Calculated properties

crystal  space group  system  theory  result
FeSbO4  I41md  temperature: 300  r2SCAN+U  share of the heat-carrying phonons' scattering that is by four-phonon collisions at 300 K by the Boltzmann equation in r2SCAN+U 2.9 %; free path beyond which half of the heat is carried at 300 K by the Boltzmann equation in r2SCAN+U 74.9 nm
NbV3O4(PO4)4  P4  -  r2SCAN+U+rVV10  share of the heat-carrying phonons' scattering that is by four-phonon collisions at 300 K by the Boltzmann equation in r2SCAN+U 6.0 %; free path beyond which half of the heat is carried at 300 K by the Boltzmann equation in r2SCAN+U 49.5 nm
WRh<sub>2</sub>O<sub>6</sub>  Pbcn  -  r2SCAN+U  share of the heat-carrying phonons' scattering that is by four-phonon collisions at 300 K by the Boltzmann equation in r2SCAN+U 2.0 %
delafossite AlCuO<sub>2</sub>  R-3m  temperature: 300  r2SCAN+U  share of the heat-carrying phonons' scattering that is by four-phonon collisions at 300 K by the Boltzmann equation in r2SCAN+U 9.4 %; free path beyond which half of the heat is carried at 300 K by the Boltzmann equation in r2SCAN+U 75.3 nm
MnMgF<sub>6</sub>  R-3  temperature: 300  r2SCAN+U  share of the heat-carrying phonons' scattering that is by four-phonon collisions at 300 K by the Boltzmann equation in r2SCAN+U 14.1 %; free path beyond which half of the heat is carried at 300 K by the Boltzmann equation in r2SCAN+U 29.8 nm
Mo<sub>2</sub>O<sub>3</sub>  R-3c  temperature: 300  r2SCAN+U  share of the heat-carrying phonons' scattering that is by four-phonon collisions at 300 K by the Boltzmann equation in r2SCAN+U 2.1 %; free path beyond which half of the heat is carried at 300 K by the Boltzmann equation in r2SCAN+U 104.2 nm
V<sub>3</sub>HfO<sub>8</sub>  Pc  temperature: 300  r2SCAN+U  share of the heat-carrying phonons' scattering that is by four-phonon collisions at 300 K by the Boltzmann equation in r2SCAN+U 4.0 %; free path beyond which half of the heat is carried at 300 K by the Boltzmann equation in r2SCAN+U 17.8 nm
Cu3WO6  Pa-3  temperature: 300  r2SCAN+U  share of the heat-carrying phonons' scattering that is by four-phonon collisions at 300 K by the Boltzmann equation in r2SCAN+U 15.3 %; free path beyond which half of the heat is carried at 300 K by the Boltzmann equation in r2SCAN+U 56.8 nm
MgNiO2  R-3m  temperature: 300  r2SCAN+U  share of the heat-carrying phonons' scattering that is by four-phonon collisions at 300 K by the Boltzmann equation in r2SCAN+U 6.0 %; free path beyond which half of the heat is carried at 300 K by the Boltzmann equation in r2SCAN+U 44.2 nm; rise in the lattice thermal conductivity in r2SCAN+U at 300 K with one isotope of each element 6.1 %
V<sub>2</sub>LiKSi<sub>4</sub>O<sub>12</sub>  C2/m  temperature: 300  r2SCAN+U  share of the heat-carrying phonons' scattering that is by four-phonon collisions at 300 K by the Boltzmann equation in r2SCAN+U 14.3 %; free path beyond which half of the heat is carried at 300 K by the Boltzmann equation in r2SCAN+U 11.1 nm
V<sub>2</sub>TiCr<sub>2</sub>O<sub>10</sub>  P2<sub>1</sub>/c  temperature: 300  r2SCAN+U  share of the heat-carrying phonons' scattering that is by four-phonon collisions at 300 K by the Boltzmann equation in r2SCAN+U 2.6 %; free path beyond which half of the heat is carried at 300 K by the Boltzmann equation in r2SCAN+U 70.2 nm
MnTiO4  Cmmm  temperature: 300  r2SCAN+U  share of the heat-carrying phonons' scattering that is by four-phonon collisions at 300 K by the Boltzmann equation in r2SCAN+U 6.1 %; free path beyond which half of the heat is carried at 300 K by the Boltzmann equation in r2SCAN+U 41.2 nm
O'3-NiNaO<sub>2</sub>  C2/m  temperature: 300  r2SCAN+U  share of the heat-carrying phonons' scattering that is by four-phonon collisions at 300 K by the Boltzmann equation in r2SCAN+U 8.1 %; free path beyond which half of the heat is carried at 300 K by the Boltzmann equation in r2SCAN+U 18.6 nm
Mn4B6O13  I-43m  temperature: 300  r2SCAN+U  share of the heat-carrying phonons' scattering that is by four-phonon collisions at 300 K by the Boltzmann equation in r2SCAN+U 6.0 %; free path beyond which half of the heat is carried at 300 K by the Boltzmann equation in r2SCAN+U 147.8 nm
Cs2Ni2Mo3O12  P213  temperature: 300  r2SCAN+U  share of the heat-carrying phonons' scattering that is by four-phonon collisions at 300 K by the Boltzmann equation in r2SCAN+U 19.7 %; free path beyond which half of the heat is carried at 300 K by the Boltzmann equation in r2SCAN+U 29.4 nm
Mn<sub>5</sub>Sr<sub>6</sub>O<sub>16</sub>  Cmce  temperature: 300  r2SCAN+U  share of the heat-carrying phonons' scattering that is by four-phonon collisions at 300 K by the Boltzmann equation in r2SCAN+U 11.8 %; free path beyond which half of the heat is carried at 300 K by the Boltzmann equation in r2SCAN+U 4.9 nm
TiCu<sub>2</sub>O<sub>4</sub>  I4<sub>1</sub>/amd  temperature: 300  r2SCAN+U  share of the heat-carrying phonons' scattering that is by four-phonon collisions at 300 K by the Boltzmann equation in r2SCAN+U 16.7 %; free path beyond which half of the heat is carried at 300 K by the Boltzmann equation in r2SCAN+U 48.2 nm; rise in the lattice thermal conductivity in r2SCAN+U at 300 K with one isotope of each element 0.9 %
InMoO3  R-3  temperature: 300  r2SCAN+U  share of the heat-carrying phonons' scattering that is by four-phonon collisions at 300 K by the Boltzmann equation in r2SCAN+U 3.7 %; free path beyond which half of the heat is carried at 300 K by the Boltzmann equation in r2SCAN+U 120.4 nm
bunsenite (NiO)  -  temperature: 300  r2SCAN+U  share of the heat-carrying phonons' scattering that is by four-phonon collisions at 300 K by the Boltzmann equation in r2SCAN+U 9.3 %; free path beyond which half of the heat is carried at 300 K by the Boltzmann equation in r2SCAN+U 161.1 nm; rise in the lattice thermal conductivity in r2SCAN+U at 300 K with one isotope of each element 4.1 %
NiCs<sub>3</sub>O<sub>3</sub>  P-1  temperature: 300  r2SCAN+U  share of the heat-carrying phonons' scattering that is by four-phonon collisions at 300 K by the Boltzmann equation in r2SCAN+U 15.2 %; free path beyond which half of the heat is carried at 300 K by the Boltzmann equation in r2SCAN+U 8.4 nm
VMg<sub>4</sub>O<sub>5</sub>  I4/m  temperature: 300, grain: 20  r2SCAN+U  share of the heat-carrying phonons' scattering that is by four-phonon collisions at 300 K by the Boltzmann equation in r2SCAN+U 5.9 %; free path beyond which half of the heat is carried at 300 K by the Boltzmann equation in r2SCAN+U 72.1 nm
V<sub>3</sub>Ir<sub>2</sub>CrO<sub>12</sub>  Imm2  temperature: 300, grain: 50  r2SCAN+U  share of the heat-carrying phonons' scattering that is by four-phonon collisions at 300 K by the Boltzmann equation in r2SCAN+U 2.5 %; free path beyond which half of the heat is carried at 300 K by the Boltzmann equation in r2SCAN+U 235.4 nm; share of the lattice thermal conductivity in r2SCAN+U at 300 K that is left in grains of 50 nm 28 %
VMgO<sub>2</sub>  P4/mmm  temperature: 300  r2SCAN+U  share of the heat-carrying phonons' scattering that is by four-phonon collisions at 300 K by the Boltzmann equation in r2SCAN+U 8.0 %; free path beyond which half of the heat is carried at 300 K by the Boltzmann equation in r2SCAN+U 46.2 nm
scheelite-type MoSrO<sub>4</sub>  -  -  r2SCAN+U  share of the heat-carrying phonons' scattering that is by four-phonon collisions at 300 K by the Boltzmann equation in r2SCAN+U 7.9 %